First-principles data

[DFT (r2SCAN)] Al4 Hf1 Ni15 [P4/mmm, No. 123]: states at the Fermi level per eV per atom of its element (Hf 5d) = 0.17, states at the Fermi level per eV per atom of its element (Ni 3d) = 0.61, states at the Fermi level per eV per atom of its element (Al 3p) = 0.12
[DFT (r2SCAN)] Mg2Pd3Zn2 [Cmmm]: field gradient Vzz (Mg) = -0.52 ×10²¹ V/m², field gradient's asymmetry (Mg) = 0.15, quadrupole coupling size (Mg) = 2.50 MHz, highest NQR line (Mg) = 0.747 MHz, field gradient Vzz (Zn) = 2.90 ×10²¹ V/m², field gradient's asymmetry (Zn) = 0.47
[DFT (r2SCAN)] SrAgGaF6 [P-31c]: electron effective mass = 0.55 m_e
[r2SCAN shifted to the HSE06 gap] Cu1 Na3 O2 [Ibam, No. 72]: calculated onset above band gap = 0.81 eV, onset of direct absorption at 10 per μm = 4.51 eV, direct absorption at 589 nm = 0.00 per μm, efficiency of an ideal solar cell 0.5 μm thick by direct absorption = 2.9 %
[DFT (r2SCAN)] Hf2 Se3 [R-3, No. 148]: states at Fermi level with spin-orbit coupling = 0.35 per eV per atom
[DFT (r2SCAN)] KGa(SeO3)2 [Pnma]: distance to the next valence band = 0.00 eV
[DFT (r2SCAN)] Hf2 Mg1 N1 Zr1 [P4/mmm, No. 123]: states at Fermi level with spin-orbit coupling = 0.60 per eV per atom, cohesive energy with spin-orbit coupling = 5.57 eV/atom
[r2SCAN+rVV10 shifted to the HSE06 gap] C8H8N8O7 [P-1, No. 2]: refractive index at 589 nm (at 30° from b) = 1.56, refractive index at 589 nm (at 57° from a) = 2.16, refractive index at 589 nm (at 32° from c) = 2.26
[DFT (r2SCAN)] Hf1 Ir1 Ti4 [C2/m, No. 12]: states at the Fermi level per eV per atom of its element (Hf 5d) = 0.48, states at the Fermi level per eV per atom of its element (Ti 3d) = 0.86, states at the Fermi level per eV per atom of its element (Ir 5d) = 0.12
[DFT (r2SCAN)] O3 Pb1 Zr1 [P2_1/c, No. 14]: elastic constant (C46) = -6.4 GPa
[DFT (r2SCAN)] Ta3Nb8Pt2 [P-1]: states at the Fermi level per eV per atom of its element (Ta 5d) = 0.70, states at the Fermi level per eV per atom of its element (Nb 4d) = 0.75, states at the Fermi level per eV per atom of its element (Pt 5d) = 0.38
[DFT (r2SCAN)] SrEuCl2F2 [P4mm]: electrons per atom (filled shells, Eu 5d) = 0.8, band centre from the valence band top (filled shells, Eu 5d) = -6.90 eV, electrons per atom (filled shells, Eu 4f) = 7.0, band centre from the valence band top (filled shells, Eu 4f) = -0.10 eV, electrons per atom (filled shells, Cl 3p) = 5.6, band centre from the valence band top (filled shells, Cl 3p) = -5.76 eV
[DFT (r2SCAN)] BaZrGe2O7 [C2]: bulk modulus = 110 GPa
[DFT (r2SCAN)] La2SnSi [Amm2]: elastic constant (C11) = 115 GPa, elastic constant (C12) = 46.2 GPa, elastic constant (C13) = 40.1 GPa, elastic constant (C22) = 98.4 GPa, elastic constant (C23) = 47.6 GPa, elastic constant (C33) = 76.4 GPa
[DFT (r2SCAN)] Ag2 Mg2 Y1 [P-3m1, No. 164]: interband ε2 (3 eV) = 8.7, interband ε2 (5 eV) = 3.8
[DFT (r2SCAN)] Nb1 Pd6 Ti1 [P4/mmm, No. 123]: field gradient Vzz (Ti) = -1.23 ×10²¹ V/m², field gradient's asymmetry (Ti) = 0.00, quadrupole coupling size (Ti) = 7.35 MHz, highest NQR line (Ti) = 1.57 MHz, field gradient Vzz (Nb) = 0.75 ×10²¹ V/m², field gradient's asymmetry (Nb) = 0.00